First-principles data

hybrid DFT (HSE06) run on 4H-SiC, vacancy–S complex (V(Si)–S(C)), 4H, charge state +1, S = 3/2, hexagonal Si and quasi-cubic C sites, approximately Cs symmetry (remark: such values missed their lab check; a state with opposed spins is lower; the ground state is unsure; not corrected for spin contamination; values under 150 MHz may be the supercell's) finished: spin-spin contribution to the zero-field splitting D = 1197 MHz, spin-spin ZFS parameter abs(E_SS) = 3 MHz
r2SCAN on HSE06 geometries run on monoclinic HfO2 (P21/c), C on O's site next to Sc on Hf's site, charge +1, spin 1, on the O site with 3 Hf at a mean 2.08 Å, about C1 symmetry (remark: such values missed their lab check; the ground state is unsure; not corrected for spin contamination) finished: spin-spin contribution to the zero-field splitting D = 17188 MHz, spin-spin ZFS parameter abs(E_SS) = 159 MHz
hybrid DFT (HSE06) run on C (Fd-3m), vacancy–Mg complex (V(C)–Mg(C)), charge state -1, total spin 3/2, point group close to C2h (remark: such values missed their lab check; the ground state is unsure; not corrected for spin contamination; values under 150 MHz may be the supercell's) finished: spin-spin contribution to the zero-field splitting D = 610 MHz, spin-spin ZFS parameter abs(E_SS) = 14 MHz
DD-PBE0 on HSE06 geometries run on h-BN (P6_3/mmc), Mg-for-B substitution, q=+1, S=1, approx. C3v, expt. lattice (remark: such values missed their lab check; not corrected for spin contamination) finished: spin-spin contribution to the zero-field splitting D = 2036 MHz, spin-spin ZFS parameter abs(E_SS) = 0.00 MHz